First-principles data

A 2D form of PtSeTe (#156) (1L) was studied in LDA, where its theoretical bandgap energy equals 0.98 eV.

Ni2PSbS2 (#4) was studied in PBE, where its ΔH_f equals -0.30 eV atom⁻¹.

Experiment gives GaSb (F-43m) an ionisation energy of 4.91 eV. A (11-20)-oriented surface of 2H-GaSb (6.4 Å thin film) was studied in r²SCAN, where its valence band maximum below the vacuum level equals 5.17 eV.

Within r2SCAN+rVV10, a (100)-oriented surface of FeMoSi2 (#4) (13.9 Å thin film) (remark: doubtful) is found to have a vacuum work function of 3.94 eV.